AlCuSeTe [Cc] by HSE06 -> formation enthalpy -0.6 eV/atom
ilmenite-type MnO3Zn by r2SCAN+U -> calculated E_g (direct) 2.14 eV
Au4Ge4Sr3 [Immm] by r2SCAN -> total magnetic moment per atom 0.0 μB per atom
MgO6Ru2 [P4_2/mnm], chlorine interstitial defect by r2SCAN -> ΔV on adding one Cl atom 13.3 Å3, total magnetic moment of the cell with one extra Cl atom relative to the pristine cell 0.44 Bohr magnetons
LT-Mo2O8Zr by G0W0 from r2SCAN, before the exciton -> calculated E_g (G0W0, no excitonic correction) 5.44 eV
Cu2InAlS4 [I-4] by HSE06 -> HSE06 hole complexity factor 2.0, smallest eigenvalue of the HSE06 hole effective mass tensor 1.22 m₀, HSE06-calculated hole mass m_h along the highest-mass direction 1.55 m₀, min[E_VB1(k) − E_VB2(k)] for the top two valence bands near the VBM (HSE06) 0.04 eV, assured HSE06 complexity factor for holes 2.0, assured HSE06 hole DOS effective mass 2.29 m₀
ClIPt(101) slab [P-1] by r2SCAN -> surface energy σ 0.0 J/m2
GeRuSr [P4/nmm] by r2SCAN -> total magnetic moment per atom 0.0 μB per atom
L12 Fe3Ge(110) slab by r2SCAN -> workfunction 4.0 eV
orthorhombic Bi2O5Si [Cmc2_1], tin substitutional on bismuth by r2SCAN, against HSE06's band edges -> donor depth below E_c 1.81 eV, acceptor ionisation energy (E_A − E_V) 2.21 eV, depth ΔE of the deepest defect level from the closer of E_c and E_v 1.81 eV
BrCu2Se(213) slab [I-42d] by r2SCAN+rVV10 -> surface energy σ 0.4 J/m2
CaO8SrU2 [R-3m] by r2SCAN -> electronic part of the relative permittivity at the r²SCAN level 5.63
Ag2O6PV(100) slab [C2/m] by r2SCAN -> surface energy σ 0.4 J/m2
Cu23NiO24 [P-1] by r2SCAN+U -> formation enthalpy -0.8 eV/atom
cubic spinel Al2S4Zn by HSE06 -> calculated E_g (direct) 3.47 eV
Na2O2Pb(011) slab [P-1] by r2SCAN+rVV10 -> surface energy σ 0.3 J/m2
B7CuF32Ga8 [P1] by r2SCAN -> density 2.99 g/cc, formation energy with respect to competing phases 120 meV atom⁻¹, cohesive energy 4.56 eV/atom
AsErOZn [P4/nmm] by the Wannier-Mott model (on r2SCAN's masses and permittivity) (remark: by the Wannier-Mott model; 4f levels left out) -> calculated exciton binding energy E_b accounted for in the optical band gap 0.03 eV
RhTa3(221) slab [Pm-3n] by r2SCAN -> surface energy σ 3.0 J/m2
La2Cu2In [P4/mbm] by r2SCAN -> shear modulus of elasticity 21 GPa, E-modulus 57 GPa
BiPdSe [P2_13] by r2SCAN -> shear modulus of elasticity 31 GPa, E-modulus 82 GPa
O12W2Y5 [C2/m] by r2SCAN+U+rVV10 -> formation enthalpy -3.4 eV/atom
B3BeTa4(001) slab [Amm2] by r2SCAN -> surface energy σ 3.9 J/m2
Cd8Ga7P8S8Sb [P1] by r2SCANh -> formation enthalpy -0.6 eV/atom